DFT results

According to PET-OMAD-S (machine-learned potential), tetragonal PbAlTa4 (#97) has a formation energy from the elements of 0.3 eV per atom.
According to r2SCAN meta-GGA, layered perovskite NiK2F4 (remark: not the ground state) has a formation energy from the elements of -2.7 eV per atom.
At the BEEF-vdW level, orthorhombic Bi2CoLa4 (#65) shows a formation energy from the elements of -0.6 eV per atom.
At the r2SCAN meta-GGA level, orthorhombic Sn5CdFe (#40) shows a formation energy from the elements of 0.3 eV per atom.
At the HSE06 hybrid DFT level, SrAuCu4 (P-6m2) (remark: doubtful: it includes the strain energy of another functional's geometry) shows a formation energy from the elements of -0.2 eV per atom.
At the GGA-PBEsol level, In2AgSb (Amm2) shows a formation energy from the elements of 0.1 eV per atom.
According to PET-OMat-S (machine-learned potential), orthorhombic BiCa8SbTe4Br2 (#21) has a formation energy from the elements of -1.5 eV per atom.
According to r²SCAN+rVV10, trigonal Mn2SeTe (#156) (remark: not the ground state) has a formation energy from the elements of -0.7 eV per atom.
At the r²SCAN+rVV10 level, rhombohedral Cu3Pt2Mo3 (#155) shows a formation energy from the elements of 0.1 eV per atom.
At the MACE-MPA-0 (machine-learned potential) level, TiNi4Sn3 (I4/mmm) shows a formation energy from the elements of -0.2 eV per atom.
At the PET-MAD-S 1.6 (machine-learned potential) level, orthorhombic Zn2KF5 (#71) shows a formation energy from the elements of -2.7 eV per atom.
According to LAK, monoclinic NbTaAs2 (#7) has a formation energy from the elements of -0.6 eV per atom.
At the PET-OMat-S (machine-learned potential) level, cubic Hf3MgN (#221) shows a formation energy from the elements of -0.7 eV per atom.
At the HSE06 hybrid DFT level, tetragonal PbCoZrLi (#93) (remark: doubtful: it includes the strain energy of another functional's geometry) shows a formation energy from the elements of -0.2 eV per atom.
According to MACE-MPA-0 (machine-learned potential), cubic Y4CaBaO8 (#216) has a formation energy from the elements of -3.4 eV per atom.
According to r²SCAN+SOC, hexagonal Bi2VZr3Ti3 (#189) has a formation energy from the elements of -0.3 eV per atom.
According to AM05, zircon-type VScO4 (remark: doubtful: it includes the strain energy of another functional's geometry) has a formation energy from the elements of -2.9 eV per atom.
At the HSE06 hybrid DFT level, La4O3 (I4/mmm) (remark: doubtful: it includes the strain energy of another functional's geometry) shows a formation energy from the elements of -2.5 eV per atom.
According to DFT-LDA, triclinic C12H10Cl2HgN2O4 (#2) (remark: doubtful: it includes the strain energy of another functional's geometry) has a formation energy from the elements of -0.4 eV per atom.
At the GGA-PBEsol level, LaAuS2 (Pnnm) shows a formation energy from the elements of -1.4 eV per atom.
According to GGA-PBEsol, orthorhombic RuMnLaP2 (#22) has a formation energy from the elements of -1.0 eV per atom.
At the DFT-LDA level, tetragonal Zn2Rh4TiMg (#123) shows a formation energy from the elements of -0.6 eV per atom.
According to HSE06 hybrid DFT, Pb2CdSnTe4 (R3m) has a formation energy from the elements of -0.4 eV per atom.
According to GGA-PBEsol, KIrO2 (P-3m1) has a formation energy from the elements of -0.9 eV per atom.
According to GGA-PBEsol, trigonal V2MnCaK2O8 (#164) has a formation energy from the elements of -2.4 eV per atom.
At the SevenNet-l3i5+D3(BJ) (machine-learned potential) level, delafossite AgScO2 (R-3m) shows a formation energy from the elements of -2.3 eV per atom.
At the HSE06 hybrid DFT level, monoclinic MoSnS4 (#10) (remark: doubtful: it includes the strain energy of another functional's geometry) shows a formation energy from the elements of -0.4 eV per atom.
At the MS-B86bl level, tetragonal Pt4MgCa2Ge3 (#115) shows a formation energy from the elements of -0.8 eV per atom.
According to PET-OMat-S (machine-learned potential), monoclinic Gd2BaTe3 (#12) has a formation energy from the elements of -1.5 eV per atom.
At the vdW-DF3-opt2 level, tetragonal GaIn2N3 (#115) shows a formation energy from the elements of -0.2 eV per atom.
According to GGA-PBEsol, HfPtO4 (I41md) has a formation energy from the elements of -2.1 eV per atom.
At the GGA-PBEsol level, monoclinic Zn6HgCdTe8 (#8) shows a formation energy from the elements of -0.3 eV per atom.